DFT results

formula & case & method & remark & ¹⁷O QCC (C_Q) [MHz] \\
\hline
amorphous InGaZnO4 of low density (4.75 g/cm³) & O atom (bonded to 3 In and 1 Zn; 4.00 Å from the defect) at an O vacancy holding one H (charge +1; as H on metal; the missing O was bonded to 2 In and 1 Ga; nearest metals Ga at 1.7 Å, In at 2.0 Å, In at 2.4 Å, Ga at 3.3 Å and Zn at 3.8 Å) & LAK on r2SCAN geometries & such values missed their lab check; a learned potential made the glass & 0.67 \\